First-principles data

formula & symmetry & case & functional & remark & result \\
\hline
reaction Cu(Cp)* + H* → Cu* + CpH* on Al/Cu-terminated θ-CuAl2(101) & - & - & rev-vdW-DF2 & this method puts whole depositions too far uphill & reaction energy (each species adsorbed separately) 0.46 eV \\
wurtzite AlN & P63mc, no. 186 & defect pair of a Sc-for-Al substitution and a Hf-for-Al substitution (Sc_Al–Hf_Al), charge -1, spin 1, about Cs symmetry, nucleus: Al with 4 N at 1.87 to 1.92 Å, 4.63 Å from the atom with the most spin & DD-PBE0 on HSE06 geometries & the isotropic part lacks core polarization & isotropic ²⁷Al hyperfine coupling a 6.45 MHz; axial ²⁷Al hyperfine coupling b (A∥ = a + 2b) 0.37 MHz \\
diamond cubic Si & Fd-3m, no. 227 & defect pair of a Te substitutional and a Sn substitutional (Te_Si–Sn_Si), total magnetic moment 0 μB for q = +2 and 1 μB for q = +1 & HISS & this method missed its lab check & transition level above valence band (+2/+1) 1.04 eV; transition level below conduction band (+2/+1) 0.37 eV \\
gas-phase abstraction reaction Al(CH3CH(CH3)O)(CH3)2 + Cl → Al(CH3C(CH3)O)(CH3)2 + HCl & - & - & PBE0-D3(BJ)//ωB97X-D3(BJ) & - & reaction enthalpy at 298 K -56.0 kJ/mol \\
AbBcA BaCcB-stacked bilayer In2S3 (α-In2Se3 structure) with the tetrahedral sides facing outward & - & under a normal load of 2 GPa, stacking sequence read from the bottom, uppercase = anion & r2SCAN+rVV10 & not checked against measurements; a layer's own planes slip at some shifts, so it may keep its form only by symmetry & valence band maximum relative to the vacuum above (at 0.39 of the way from Γ to K) -5.466 eV; share of the valence band maximum on layer 1 from the bottom 50 %; share of the valence band maximum on layer 2 from the bottom 50 %; conduction band minimum relative to the vacuum above (at Γ) -4.209 eV; share of the conduction band minimum on layer 1 from the bottom 52 %; share of the conduction band minimum on layer 2 from the bottom 48 % \\
ring fragment cyclo[C(CH3)(NCH3)N(CH3)SiH] on Ni/Si-terminated NiSi(010), axes b < a < c & - & - & rev-vdW-DF2 & some starts fell apart, so it may be short-lived & net Bader charge on the adsorbate -0.96 e; work function change on adsorption (one adsorbate per 1.16 nm²) -1.04 eV; highest harmonic wavenumber of the adsorbate 3057 cm-1 \\
Ge(100)(2×1) with two H atoms per dimer (one on each Ge) & - & etch step (*Ge)2(*GeH)Ge• + Cl2(g) → (*Ge)2(*GeH)GeCl + Cl(g) (the dangling bond taking Cl from Cl2), 1.28 nm² surface cell & RPBE//r2SCAN+rVV10 & r2SCAN+rVV10 missed its lab check on barriers; no saddle was found; other bonds change too; semilocal DFT tends to lower or remove radicals' barriers; the barrier from the intact adsorbed state is unknown & overall barrier (largest rise from any state to a later one, desorption included) 1.37 eV \\
B-on-Si substitution near the interface of HfO2/SiO2 on Si0.75Ge0.25(001) coherently strained to Si & - & Si0.75Ge0.25 side, 0.0 Å from interface 1, i.e. the upper (001) face of Si0.75Ge0.25 meeting SiO2 & HISS & one site in one model; shallow levels aren't counted & stable charge with the Fermi level at the VBM of Si0.75Ge0.25 0.00 e; stable charge with the Fermi level at the CBM of Si0.75Ge0.25 -1 e \\